{"compound": "EtSH adsorbed on hydroxylated monoclinic HfO2(001), with 7.6 bridging OH per nm²", "system": "undissociated, 0.95 molecules/nm²", "method": "RPA@PBEsol//r²SCAN+rVV10", "remark": "not checked against measurements", "adsorption energy, defined as E(adsorbate/surface) − E(surface) − E(free adsorbate) [eV]": -0.72}
{"compound": "MgCp2 adsorbed on fluorinated monoclinic ZrO2(-111), with 18.0 F per nm²", "system": "undissociated, 0.75 molecules/nm²", "method": "RPBE-D3//r²SCAN+rVV10", "remark": "not checked against measurements; partly dissociated, with a bond stretched by over 18%; the surface is metastable, as it has a lower form; a bond of the surface opens", "adsorption energy, defined as E(adsorbate/surface) − E(surface) − E(free adsorbate) [eV]": -0.59}
{"compound": "adsorbed MoCl5 on the Si0.5Ge0.5(100)-2×1 surface with singly H-terminated dimers (one H per dimer atom)", "system": "undissociated, 0.82 molecules/nm²", "method": "HSE06-D3//r²SCAN+rVV10", "remark": "not checked against measurements; one random arrangement of the alloy; a bond of the surface opens", "adsorption energy, defined as E(adsorbate/surface) − E(surface) − E(free adsorbate) [eV]": -1.24}
{"compound": "adsorbed N2H4 on Ru(0001) (cyclopentadienyl precoverage 1.9 nm⁻²)", "system": "lateral cell area: 1.59 nm²", "method": "RPBE//rev-vdW-DF2", "remark": "the same calculation in rev-vdW-DF2 missed its lab check on clean surfaces", "energy of adsorption (negative = exothermic) [eV]": -0.11}
{"compound": "H2S adsorbed on a bare TiN(100) slab", "system": "undissociated, 0.86 molecules/nm²", "method": "r²SCAN+rVV10", "remark": "this method missed its lab check; the program warned about an electronic state", "adsorption energy, defined as E(adsorbate/surface) − E(surface) − E(free adsorbate) [eV]": -0.57}
{"compound": "CH3CH2OH/Mo(110)", "method": "r²SCAN+rVV10//rev-vdW-DF2", "remark": "the same calculation in rev-vdW-DF2 missed its lab check", "energy of adsorption (negative = exothermic) [eV]": -1.08, "formation energy relative to CH4(g), H2O(g) and H2(g) [eV]": 0.77}
{"compound": "Ir(CH2CHCH2)3 on the (111) surface of iridium precovered with 3.7 CH3C species per nm²", "system": "lateral cell area: 1.61 nm²", "method": "rev-vdW-DF2", "remark": "this method missed its lab check on clean surfaces", "energy of adsorption (negative = exothermic) [eV]": -0.75}
{"compound": "HfCp2Me2 adsorbed on amorphous SiO2 with 2.1 OSiMe3 and 2.1 OH per nm²", "system": "undissociated, 0.69 molecules/nm²", "method": "RPBE-D3//r²SCAN+rVV10", "remark": "not checked against measurements; one small patch, and a learned potential made the glass; the surface is metastable, as it has a lower form", "adsorption energy, defined as E(adsorbate/surface) − E(surface) − E(free adsorbate) [eV]": -0.80}
{"compound": "SiCl4 adsorbed on GaN(10-10) with one OH on each top Ga and one H on each top N", "system": "undissociated, 1.01 molecules/nm²", "method": "r²SCAN+rVV10", "remark": "not checked against measurements; at best metastable, as a reacted form is lower in r2SCAN+rVV10", "adsorption energy, defined as E(adsorbate/surface) − E(surface) − E(free adsorbate) [eV]": -0.74}
{"compound": "Al(CH3)Cl2 adsorbed on Ni(111)", "method": "optB88-vdW//rev-vdW-DF2", "remark": "the same calculation in rev-vdW-DF2 missed its lab check; a bond is so stretched that an adsorbate may be little more than its pieces; some starts fell apart, so it may be short-lived", "energy of adsorption (negative = exothermic) [eV]": -1.77, "formation energy (reference phases: Al(s), CH4(g), HCl(g), H2(g)) [eV]": -3.55}
{"compound": "iPrOH adsorbed on amorphous Al2O3 with 7.2 OH per nm²", "system": "undissociated, 0.90 molecules/nm²", "method": "HSE06-D3//r²SCAN+rVV10", "remark": "not checked against measurements; one small patch, and a learned potential made the glass; the surface is metastable, as it has a lower form", "adsorption energy, defined as E(adsorbate/surface) − E(surface) − E(free adsorbate) [eV]": -1.19}
{"compound": "butanal adsorbed on bare Co(0001)", "system": "undissociated, 1.19 molecules/nm²", "method": "rev-vdW-DF2", "remark": "the same calculation in r2SCAN+rVV10 missed its lab check", "adsorption energy, defined as E(adsorbate/surface) − E(surface) − E(free adsorbate) [eV]": -1.06}
{"compound": "SiMe3(NMe2) adsorbed on bare rutile SnO2(110)", "system": "undissociated, 0.78 molecules/nm²", "method": "RPBE-D3//r²SCAN+rVV10", "remark": "not checked against measurements; depends on the slab's thickness; at best metastable, as a reacted form is lower in r2SCAN+rVV10", "adsorption energy, defined as E(adsorbate/surface) − E(surface) − E(free adsorbate) [eV]": -1.25}
{"compound": "Al(CH3CH(CH2)CH3)F2 adsorbate on RhAl(110) with mixed Al/Rh termination", "method": "r²SCAN+rVV10//rev-vdW-DF2", "remark": "the same calculation in rev-vdW-DF2 missed its lab check", "energy of adsorption (negative = exothermic) [eV]": -2.28, "formation energy (reference phases: Al(s), CH4(g), HF(g), H2(g)) [eV]": -2.12}
{"compound": "CH4 on the Ge(100)-(2×1):H surface, one H on every dimer atom", "system": "undissociated, 0.78 molecules/nm²", "method": "RPBE-D3//r²SCAN+rVV10", "remark": "not checked against measurements", "adsorption energy, defined as E(adsorbate/surface) − E(surface) − E(free adsorbate) [eV]": -0.14}
{"compound": "Al(C2H5)3 adsorbed on Al/Ni-terminated NiAl(110) precovered with 4.3 CO per nm²", "system": "0.94 nm² cell", "method": "rev-vdW-DF2", "remark": "this method missed its lab check on clean surfaces; it may split as it lands", "energy of adsorption (negative = exothermic) [eV]": -1.18, "weakening of adsorption relative to the clean surface (positive if weaker) [eV]": 0.02}